DFT results

Cu$_{3}$SbTe$_{4}$ [I$\bar{4}$2m], neutral Cu on the Sb site (Cu$_{Sb}$), 40-atom supercell; DFT-r2SCAN; mean outward shift of the defect site's first shell of neighbours: -0.262 Å; largest shift of a host atom: 0.262 Å
Pd$_{6}$InSb [P$\bar{6}$m2]; MACE-MPA-0 (machine-learned potential); bulk modulus: 136 GPa